DFT results

At the HSE06@PBE level, the (110) surface of antifluorite Li2Se (Fm-3m) (4.3 Å film) shows an ionization potential of 5.82 eV.

According to PBEsol, wurtzite GaAs (10-10) (P63mc) (10.4 Å thick film) has an E_surf of 0.59 J m⁻². Experiment gives GaAs (F-43m) a surface energy of 0.73 J/m² (single crystal, (110) face, indentation bend fracture).